Hf on Al's site next to a vacancy of O in α-Al2O3 in R-3c (charge -1, spin 1, about C1 symmetry, nucleus: O with 4 Al at 1.82 to 1.97 Å, 3.15 Å from the atom with the most spin) was studied in HSE06 (remark: the ground state is unsure), where its a_iso(¹⁷O) equals -25.4 MHz, its ¹⁷O dipolar hyperfine coupling T (A∥ = a_iso + 2T) equals -3.04 MHz, its CQ(¹⁷O) equals 2.20 MHz, its quadrupolar asymmetry parameter ηQ equals 0.53, its spin density integrated over the atom's Voronoi cell equals 0.052 electrons and its site-projected net spin of s character (PAW sphere) equals 0.005 electrons.
polar orthorhombic (Pca21) Hf0.5Zr0.5O2 with Ca on 6.25% of the cation sites and Ta on 12.5% of the cation sites (zero stress, single Hf13Zr13Ta4Ca2O64 SQS, homogeneous polarization switching via Pbcm, O ions crossing the cation planes) was studied in HSE06 on r2SCAN+rVV10 geometries (remark: not checked against measurements), where its ferroelectric switching energy barrier equals 171.7 meV per formula unit.
Within HSE06 (partly with r2SCAN force constants) + T-matrix and Boltzmann transport, the B(In) defect in wurtzite InN (1E20 defects/cm3, defect charge +1 e, 1 unpaired e⁻, B relaxed away from the ideal site, free-carrier scattering not included) (remark: the same calculation in r2SCAN missed its lab check on dopants that give free carriers; the defect's scattering is probably a little low; leaves out scattering by the defect's spin or reorientation; from a small supercell, whose images affect the defect strongly) is found to have an average phonon-defect scattering rate at 0.5 THz due to force-constant changes only of 0.030 ns⁻¹, an average phonon-defect scattering rate at 1 THz due to force-constant changes only of 0.49 ns⁻¹, an average phonon-defect scattering rate at 1.5 THz due to force-constant changes only of 3.0 ns⁻¹, an average phonon-defect scattering rate at 2 THz due to force-constant changes only of 14 ns⁻¹, an average phonon-defect scattering rate at 3 THz due to force-constant changes only of 67 ns⁻¹ and an average phonon-defect scattering rate at 4 THz due to force-constant changes only of 72 ns⁻¹.
Within HSE06 on r2SCAN geometries, an O atom (bonded to 3 Ga; 3.33 Å from the defect) at an O vacancy (charge +2; the missing O was bonded to 4 Ga; nearest metals Ga at 2.1 Å, Ga at 2.1 Å, Ga at 2.3 Å, Ga at 2.4 Å and Ga at 3.1 Å) in amorphous Ga2O3 (remark: such values missed their lab check; a learned potential made the glass) is found to have a C_Q(¹⁷O) of 4.57 MHz.
Within r2SCAN, the Cl(i) defect in NbB2 in P6/mmm, No. 191 (another low-energy configuration, Cl with 2 neighboring B, 1.11 Å from the closest B site of the perfect crystal) (remark: the real crystal is probably full of vacancies, unlike this ideal one) is found to have a d_min(Cl-B) of 1.69 Å.
Within PBE0-D3(BJ)/SMD//B3LYP-D4, the aqueous cleavage of the Si-O bond of Si(OH)3-OB(OH)2 (a cluster model of borosilicate glass) by HF2⁻ with NH4⁺ (3 additional explicit water molecules, 1 M preassociated etchant, associative pathway) (remark: this method missed its lab check) is found to have a free energy of the product complex with respect to the isolated reactants at 25 °C of -1.5 kJ/mol.
Within r2SCAN, an In atom (bonded to 6 O; 3.15 Å from the defect) at interstitial H (charge +1; as a hydroxyl; nearest metals Zn at 2.2 Å, Zn at 2.5 Å, In at 2.6 Å, In at 2.6 Å and In at 2.8 Å) in In-Zn-O in the amorphous phase (In:Zn at. ratio 1:2) (remark: not checked against measurements; a learned potential made the glass; without the cell's charged background, about 0.2 eV higher per unit of positive charge; with the core hole its sign may differ) is found to have an In 1s BE shift (initial state only) vs. mean In BE of the defect-free film of -0.20 eV and an initial-state In 1s core-level binding energy shift relative to the same atom in the defect-free structure of 0.18 eV.
Within r2SCAN, an O atom (bonded to 1 Ga and 2 Zn; 3.44 Å from the defect) at an O vacancy holding one H (charge -1; as H on metal; the missing O was bonded to 1 Ga and 3 Zn; nearest metals Zn at 1.3 Å, Ga at 1.7 Å, Zn at 2.0 Å, Zn at 2.1 Å and Zn at 3.2 Å) in Ga-Zn-O in the amorphous phase (Ga:Zn at. ratio 1:2) (remark: such values missed their lab check; a learned potential made the glass; it may ionize in a larger cell; metals trap two of the electrons, and in HSE06 such forms are almost never as stable as charge +1) is found to have a C_Q(¹⁷O) of 4.21 MHz and a ηQ of 0.58.